Calculated properties

According to r2SCAN on HSE06 geometries, a platinum substitutional on zirconium in monoclinic ZrO$_2$ in P2$_1$/c (charge +2, spin 1, about C1 symmetry, nucleus: O with 1 Pt at 1.96 Å and 2 Zr at 2.36 to 2.42 Å, with the most spin) (remark: a lower, rearranged state exists; in a test radical the isotropic part was over 25% off the all-electron value) has an isotropic ¹⁷O hyperfine coupling a of -38.1 MHz and an axial ¹⁷O hyperfine coupling b (A∥ = a + 2b) of -45.1 MHz.
At the HSE06 hybrid DFT level, In on Hf's site next to Si on Hf's site in monoclinic HfO2 in P21/c (charge 0, spin 1/2, about C1 symmetry, nucleus: O with 1 Si at 1.83 Å and 2 Hf at 2.11 Å, 2.48 Å from the atom with the most spin) (remark: a lower, rearranged state exists) shows an isotropic ¹⁷O hyperfine coupling a of -2.74 MHz, an axial ¹⁷O hyperfine coupling b (A∥ = a + 2b) of -3.16 MHz, a quadrupole coupling eQVzz/h of ¹⁷O of -2.88 MHz, a field-gradient asymmetry η of 0.81, a net spin on the atom (in its Voronoi cell) of 0.016 electrons and a net p spin on the atom (in its PAW sphere) of 0.014 electrons.
According to r2SCAN on HSE06 geometries, N on O's site next to Si on Al's site in alpha-Al2O3 in R-3c (charge +1, spin 1/2, about C1 symmetry, nucleus: O with 4 Al at 1.85 to 2.03 Å, 2.72 Å from the atom with the most spin) (remark: in a test radical the isotropic part was over 25% off the all-electron value) has an isotropic ¹⁷O hyperfine coupling a of -13.9 MHz and an axial ¹⁷O hyperfine coupling b (A∥ = a + 2b) of -7.28 MHz.